Computed values

| compound | theory | remark | segregation energy from the energetically most favorable site in bulk ruthenium (negative if exothermic) [eV] |
|---|---|---|---|
| boundary diffusion of Si in hcp Ru along the (11-23)[1-100] symmetric tilt boundary | r²SCAN | this method missed its lab check | -1.02 |